Crystal  Symmetry  System  Theory  Result  measured
Al₂GaScN₄  Cm, no. 8  -3% strain applied along the [010] axis  DFT-PBEsol  cell length a 11.83 Å; b-axis lattice constant 3.124 Å; lattice parameter c 5.630 Å; ρ 4.077 g/cm^3; average nearest-neighbor distance ⟨dNN⟩ 1.915 Å; shortest Sc–neighbor distance in the first coordination shell 2.006 Å  -
MoP  P-6m2  -  DFT-PBE  cell length a 3.241 Å; lattice parameter c 3.194 Å; ρ 7.251 g/cm^3; average nearest-neighbor distance ⟨dNN⟩ 2.460 Å; shortest P–neighbor distance in the first coordination shell 2.460 Å; distance from phosphorus to the furthest atom in its first coordination sphere 2.460 Å  a = 3.23 Å (hP2), density 7.34 g/cm³